Computed values

## SnPtS2Se2 [P2/m]
PBE+D3(BJ) results
energy of formation: -0.45 eV/atom

## Ga7AlAs8 [Pm], N substituting for As (site 1 of 6), 1 in 16
r2SCAN results
lattice constant a: 6.500 Å
lattice constant b: 7.877 Å
lattice constant c: 6.823 Å
mean distance from the doped site to its 4 nearest neighbours: 2.047 Å
change in volume per atom: -4.084 %